Computed values

At the r²SCAN level, Ti2TaC2 in C2/c (remark: metallic, and in good metals electrons carry most of the heat) shows a Wiedemann–Franz electronic thermal conductivity at 300 K of 31 W/mK, a K/μ of 1.48, a longitudinal sound velocity vL of 6.91 km/s, a transverse elastic wave velocity vt of 4.12 km/s, an average sound velocity of 4.56 km/s, a Debye temp. of 585 K and a κph,min of 1.6 W/mK.
According to r²SCAN, VCoB3 in Cmcm has an incompressibility of 307 GPa.
At the r²SCAN level, EuPtGe in P213 shows an interband contribution to ε2 at 3 eV of 13 and an interband contribution to ε2 at 5 eV of 5.3.
According to r²SCAN, Cu2GeTeSe2 in Imm2 has an average net Bader charge per Cu atom of 0.38 e, an average net Bader charge per Ge atom of 0.69 e, an average net Bader charge per Te atom of -0.22 e and an average net Bader charge per Se atom of -0.62 e.
According to r²SCAN, Ba2Ag3ZnSn4 in P-4m2 (remark: metallic, and in good metals electrons carry most of the heat) has a K/μ of 2.66, a longitudinal sound velocity vL of 3.37 km/s, a transverse elastic wave velocity vt of 1.69 km/s, an average sound velocity of 1.89 km/s, a Debye temp. of 189 K and a κph,min of 0.42 W/mK.
According to r²SCAN+rVV10, RaLa2ZnS5 in I4/mcm has a mh* (ab plane) of 0.84 m₀ and a hole effective mass along the c axis of 0.85 m₀.
At the r²SCAN level, VCoNiZn in P4mm shows a volume magnetization μ0M of 0.52 T and a spin polarisation at the Fermi level of 54 %.
At the r²SCAN level, ScMg3Ag2 in P63/mmc shows an electric field gradient Vzz at Sc of -2.22 ×10²¹ V/m², an EFG asymmetry parameter η at the Sc site of 0.00, a size of the Sc NMR quadrupolar coupling CQ of 11.8 MHz, a highest-frequency Sc NQR line of 2.53 MHz, an electric field gradient Vzz at Ag of 1.74 ×10²¹ V/m² and an EFG asymmetry parameter η at the Ag site of 0.00.
At the r²SCAN level, Sr2GdRuO6 in I4/m shows a net magnetic moment μ of 0.00 μB per atom.
At the r²SCAN+rVV10 level, C10H13BrO2 in P21 shows an electron occupation of the 4p subshell per bromine atom of 5.1 and a centroid of the occupied Br 4p PDOS (E_VBM = 0) of -1.75 eV.
At the r²SCAN+rVV10 level, C13H13N3O5 in P-1 shows a H–O nearest-neighbor distance of 0.97 Å, a C–H nearest-neighbor distance of 1.08 Å, an O–N nearest-neighbor distance of 1.23 Å, a nearest-neighbour N–N distance of 1.27 Å, a C–O nearest-neighbor distance of 1.33 Å and a C–N nearest-neighbor distance of 1.39 Å.
According to r²SCAN, Ti3CO2 in Fddd has a worst-axis ρ0λ of 25.4 ×10⁻¹⁶ Ω m².
At the r²SCAN level, TiNb5C6 in C2/m shows an elastic modulus c11 of 577 GPa, an elastic modulus c12 of 156 GPa, an elastic modulus c13 of 180 GPa, an elastic modulus c22 of 580 GPa, an elastic modulus c23 of 180 GPa and an elastic modulus c33 of 553 GPa.
According to r²SCAN, Sc4Ni13C4 in Cmmm has a Bader volume averaged over Sc sites of 10.7 Å^3, a Bader volume averaged over Ni sites of 13.0 Å^3 and a Bader volume averaged over C sites of 9.3 Å^3.
According to r²SCAN+rVV10, Ba5InSe6 in C2/m has an electric field gradient Vzz at In of -0.045 ×10²¹ V/m², an EFG asymmetry parameter η at the In site of 0.10, a size of the In NMR quadrupolar coupling CQ of 0.841 MHz and a highest-frequency In NQR line of 0.140 MHz.
At the r²SCAN level, Y3Rh2Sn4 in C2/m shows a computed band-gap energy of 0.00 eV.